Computed values

| Crystal | Space group | Case | Theory | Remark | Result |
|---|---|---|---|---|---|
| zinc-blende gallium monoarsenide | - | tantalum at the gallium position, net spin 1 μB at charge +1 and 2 μB at charge 0 | DFT (r2SCAN) | such values missed their lab check | structural relaxation energy of the q = +1 state from the atomic positions of the q = 0 state 0.08 eV; Huang–Rhys factor S for relaxation in charge state +1 from the geometry of charge state 0 4.0; effective phonon energy at charge +1, +1/0 configuration coordinate 19 meV; structural relaxation energy of the q = 0 state from the atomic positions of the q = +1 state 0.08 eV; Huang–Rhys factor S for relaxation in charge state 0 from the geometry of charge state +1 3.9; effective phonon energy at charge 0, +1/0 configuration coordinate 20 meV |
| Si₃H₈(a) + Br(a) → SiH₃SiH₂SiH₂(a) + HBr(a) reaction on the Si-terminated (101̄1) slab of hexagonal MoSi₂ | - | - | RPBE//rev-vdW-DF2 | the surface itself rearranges | E_a relative to separately adsorbed reactants 1.88 eV |
| ZrC (zirconium(IV) carbide) | Fm3̄m | antimony diffusing by the vacancy mechanism, on C's site, paired with a vacancy of C | RPBE on r2SCAN geometries | not checked against measurements | solute–vacancy binding energy (positive = attractive) 0.21 eV |
| hydroxylated α-cristobalite SiO₂(101) (single silanols, 4.9 OH/nm²) | - | band of the bend of OH bonded to Si (mixed with the Si-O stretch of OH bonded to Si; motion of the slab's own bonds; one mode per cell) at the reacting site before the step O-H* + Si(nPr)Cl3 → O-Si(nPr)Cl2* + HCl, 1.6 nm² cell | r2SCAN+rVV10 | such values missed their lab check in r2SCAN+rVV10 | vibrational frequency in the harmonic approximation 983 cm⁻¹ |